Calculated properties

Crystal, Case, Method, Remark, Energy relative to O on the surface [eV]
interstitial oxygen just below the rhodium (111) surface, "the most weakly bound atom of an adsorbed layer of 14.2 O atoms/nm² (8 per cell), with the others left on the surface, most stable site up to 2.15 Å deep", r²SCAN+rVV10 on rescaled rev-vdW-DF2 geometries, the same calculation in rev-vdW-DF2 missed its lab check on pure metals; the slab may have a lower magnetic state, 1.42
subsurface interstitial O under the Si-terminated NbSi2(10-12) surface, "the most weakly bound atom of an adsorbed layer of 9.8 O atoms/nm² (10 per cell), with the others left on the surface, most stable site up to 2.15 Å deep", r²SCAN+rVV10 on rescaled rev-vdW-DF2 geometries, "the same calculation in rev-vdW-DF2 missed its lab check on pure metals; the layer reconstructs the surface, and other reconstructions may be lower; metastable, as a structure with another adatom moved lies lower; reference state: metastable, as a structure with one of the layer's atoms under the surface lies lower", 0.20
O occupying an interstitial site under the (131) surface of TiSi2 in the C54 structure with mixed Si/Ti termination, "axes a < b < c, the most weakly bound atom of an adsorbed layer of 5.4 O atoms/nm² (4 per cell), with the others left on the surface, most stable site up to 2.15 Å deep", r²SCAN+rVV10 on rescaled rev-vdW-DF2 geometries, "the same calculation in rev-vdW-DF2 missed its lab check on pure metals; metastable, as a structure with another adatom moved lies lower", 1.87